* bare Mo(110), surface Mo atom (bonded to H and 10 Mo, and to C of the adsorbate; level with the adsorbate-free surface's top heavy atom; one of 2 alike) beside intact adsorbed Pt(MeCp)Me3, coverage 0.89 per nm²: RPBE ΔSCF on r²SCAN+rVV10 geometries (remark: its lab check passed, but had no case like this; partly dissociated, with a bond stretched by over 18%) Mo 3d5/2 BE (vs. E_F, one-point calibration to experiment) 227.60 eV, Mo 3d5/2 relative binding energy (substrate line set to zero) -0.29 eV